Computed values

wurtzite BeO (space group P63mc), +1% biaxial strain in the (0001) plane, other dimensions held by Tersoff (force field) -> strain energy E_s 2.543 meV/atom, mean in-plane stress σ_∥ (positive = tensile) 5.385 GPa
MgCd2S2Se (space group P3m1), -0.8% biaxial strain in the (11-20) plane by DFT (PBEsol) -> strain energy E_s 0.974 meV/atom, mean in-plane stress σ_∥ (positive = tensile) -0.663 GPa
PbSi₅ (space group P3m1), +1.2% uniaxial strain along [0001] by MACE-MPA-0 (machine-learned potential) -> strain energy E_s 1.020 meV/atom, σ (uniaxial, tension positive) 1.155 GPa
wurtzite silicon carbide, +1.5% biaxial strain in the (0001) plane by GFN1-xTB (tight binding) -> strain energy E_s 7.574 meV/atom, mean in-plane stress σ_∥ (positive = tensile) 6.971 GPa
Cd3Zn3S5Se (space group Cm), +0.5% biaxial strain in the (001) plane by Stillinger-Weber (force field) -> strain energy E_s 0.469 meV/atom, mean in-plane stress σ_∥ (positive = tensile) 0.667 GPa
potassium monofluorophosphate (space group Pnma), +2.4% uniaxial strain along [100], other dimensions held by PET-OMat-S (machine-learned potential) -> strain energy E_s 0.957 meV/atom, σ (uniaxial, tension positive) 0.707 GPa
FeI₃O₉ (space group P6₃), +2.4% uniaxial strain along [0001], other dimensions held by SevenNet-0 (machine-learned potential) (remark: not the ground state) -> strain energy E_s 0.815 meV/atom, σ (uniaxial, tension positive) 0.626 GPa
Fe5Ni3 (space group Cmmm), -1.2% biaxial strain in the (100) plane by SevenNet-l3i5 (machine-learned potential) -> strain energy E_s 3.256 meV/atom, mean in-plane stress σ_∥ (positive = tensile) -3.733 GPa
ordered Ge₀.₂₅Si₀.₇₅ (space group Pmn2₁), -1.5% biaxial strain in the (010) plane by DFT (PBEsol) -> strain energy E_s 5.897 meV/atom, mean in-plane stress σ_∥ (positive = tensile) -3.043 GPa
boron nitride (space group F4̄3m), +3% biaxial strain in the (111) plane, other dimensions held by r2SCAN meta-GGA -> strain energy E_s 32.83 meV/atom, mean in-plane stress σ_∥ (positive = tensile) 28.38 GPa
C₄Hf₂NbTa (space group C2/m), -1.5% biaxial strain in the (001) plane by PET-OMat-S (machine-learned potential) -> strain energy E_s 10.11 meV/atom, mean in-plane stress σ_∥ (positive = tensile) -9.326 GPa
ordered Sn₀.₁₂₅Ge₀.₇₅Si₀.₁₂₅ (space group P3m1), +3% uniaxial strain along [0001] by GFN1-xTB (tight binding) -> strain energy E_s 7.065 meV/atom, σ (uniaxial, tension positive) 2.977 GPa